Q: What does MACE-MPA-0 (machine-learned potential) give for YAu5 [P6/mmm] (remark: without LO-TO splitting)?
A: The highest-frequency Γ mode without LO–TO splitting is 199 cm⁻¹.